{"formula": "alpha-quartz SiO2", "sg": "P3221", "case": "Pb on Si's site, net spin 0 μB at charge 0 and 1 μB at charge -1", "xc": "DFT-r2SCAN", "remark": "this method missed its lab check", "transition level above valence band (0/-1) [eV]": 3.71, "transition level below conduction band (0/-1) [eV]": 2.90}
{"formula": "ferroelectric LiNbO3", "case": "Cr_Li defect", "xc": "DD-RSH-CAM", "remark": "less sure for a partly filled d or f shell; this method missed its lab check", "transition level above valence band (+4/+2) [eV]": 1.55, "transition level below conduction band (+4/+2) [eV]": 4.74, "transition level above valence band (+2/+1) [eV]": 4.99, "transition level below conduction band (+2/+1) [eV]": 1.31}
{"formula": "Hf1 O2", "sg": "Pca2_1, no. 29", "case": "(Si_Hf–Si_Hf) defect complex, most favourable atomic arrangement for each defect charge", "xc": "DFT-HSE06", "remark": "its two charges lie on unlike sites or axes; not checked against measurements", "transition level above valence band (0/-2) [eV]": 4.52, "pressure coefficient of the transition level's height above the valence band (0/-2) [meV/GPa]": 58, "pressure coefficient of the transition level's depth below the conduction band (0/-2) [meV/GPa]": -49}
{"formula": "V atom substituting for Mo in a free-standing 2H-MoS2 monolayer at +4% biaxial strain", "xc": "DFT-HSE06", "remark": "such values missed their lab check", "transition level above valence band (0/-1) [eV]": 0.63, "transition level below conduction band (0/-1) [eV]": 0.65, "transition level relative to the vacuum level (0/-1) [eV]": -5.52}
{"formula": "diamond cubic Si", "case": "B_i defect, most favourable atomic arrangement for each defect charge", "xc": "DFT-r2SCAN", "transition level above valence band (+1/-1) [eV]": 0.63, "pressure coefficient of the transition level's height above the valence band (+1/-1) [meV/GPa]": 13, "pressure coefficient of the transition level's depth below the conduction band (+1/-1) [meV/GPa]": -31}
{"formula": "Se adsorbed on free-standing single-layer h-BN", "xc": "r2SCAN+rVV10", "remark": "such values missed their lab check", "transition level above valence band (0/-1) [eV]": 3.14, "transition level relative to the vacuum level (0/-1) [eV]": -2.90}
{"formula": "free-standing 2H-MoTe2 monolayer with Au at the Mo site", "xc": "r2SCAN+rVV10", "remark": "such values missed their lab check", "transition level above valence band (0/-1) [eV]": 0.84, "transition level below conduction band (0/-1) [eV]": 0.34, "transition level relative to the vacuum level (0/-1) [eV]": -4.24, "transition level above valence band (-1/-2) [eV]": 1.47, "transition level below conduction band (-1/-2) [eV]": -0.30, "transition level relative to the vacuum level (-1/-2) [eV]": -3.60}
{"formula": "free-standing 2H-WSe2 monolayer with Fe at the W site", "xc": "rev-vdW-DF2", "remark": "its spin or shape changed in this method; such values missed their lab check", "transition level above valence band (-1/-2) [eV]": 2.20, "transition level below conduction band (-1/-2) [eV]": -0.60, "transition level relative to the vacuum level (-1/-2) [eV]": -3.12}